Computed values

Task: estimate the DFT-r2SCAN result for IrNiCo (No. 12).
Answer: magnitude of m_s(Co) with SOC 2.05 μB, magnitude of m_s(Ni) with SOC 0.78 μB, magnitude of m_s(Ir) with SOC 0.72 μB and total spin mag. moment incl. SO coupling 3.39 μB per formula unit

Q: What does r2SCAN+rVV10 give for Tl3Ge2Cl7 (No. 139)?
A: The energy above the ground-state hull is 61 meV atom⁻¹, the cohesive energy E_c is 3.09 eV per atom, the crystal density is 4.88 g cm⁻³ and the E_form (SOC) is -1.010 eV per atom.

Task: estimate the r2SCAN+rVV10 result for AuCsTe (No. 51).
Answer: G-modulus 7.4 GPa, Young's modulus of elasticity 19.3 GPa, Poisson's ratio (μ) 0.31, crystal density 6.51 g cm⁻³, inverse volume compressibility 16.8 GPa and Ranganathan–Ostoja-Starzewski anisotropy index 1.1

Task: estimate the DFT-r2SCAN result for Ru4MoSc3 (No. 166) (remark: metallic, and in good metals electrons carry most of the heat).
Answer: bulk-to-shear modulus ratio 2.03, longitudinal speed of sound 6.06 km s⁻¹, speed of sound (transverse waves) 3.31 km s⁻¹, average speed of sound 3.69 km s⁻¹, Debye temp. 437 K and κ_min 1.1 W/m·K